Cs4Ag2VPS8 [F222] was studied in HSE06, where its theoretical least direct gap equals 2.47 eV and its density equals 3.41 g/cm³.
Within PBEsol, Na3Mg3Hf7TaN14 [R3] is found to have a theoretical least direct gap of 1.36 eV.